{"formula": "an O vacancy holding one H in amorphous InGaZnO4", "case": "charge -1, with H bonded to In at 1.84 Å, Zn at 2.13 Å, and 2.65 Å from the nearest O", "xc": "r²SCAN", "remark": "a learned potential made the glass; this method's wavenumbers just missed their lab check", "highest harmonic vibrational frequency of H [cm^-1]": 1299, "Bader charge on H [e]": -0.47}